HSEsol predicts that chalcopyrite MgSnP2 has a calculated smallest valence-to-conduction band gap at the same k-point of 2.045 eV.
MACE-MPA-0 (machine-learned potential) gives tetragonal ordered SrHf0.5Ti0.5O3 (I4/m) (under biaxial strain of +3% in the (001) plane, other dimensions fixed) a strain energy of 24.82 meV/atom and an average in-plane stress (σxx + σyy)/2 (tensile > 0) of 9.472 GPa.
DFT (PBEsol) predicts that MgCu6Zn (P4/mmm) (+0.8% biaxial strain in the (110) plane) has a volume per atom of 12.4 Å^3/atom.
MACE-MPA-0+D3(BJ) (machine-learned potential) predicts that orthorhombic CdZnSnO4 (Pmma) has a G_VRH of 46.40 GPa, an E_Hill of 125.1 GPa, a Poisson's ratio νH in the Hill approximation of 0.348, an isotropic aggregate VP of 5.518 km/s, a transverse wave speed cT in a polycrystalline solid of 2.666 km/s and a Debye temperature from elastic constants of 378.5 K.